When the reaction Ru(cymene)(tmm)* + O* → Ru(cyclo[C(CH(CH3)2)CHCHC(CH2)CHCH])(tmm)* + OH* on Ru(0001) (cymene: p-cymene, tmm: trimethylenemethane) is calculated with harmonic transition-state theory on RPBE//rev-vdW-DF2 (remark: an adsorbate's ring lies on the surface, and has nearly left its metal), the log10 of the backward rate constant in s⁻¹ (300 °C, per site at unit coverages) is -14.2.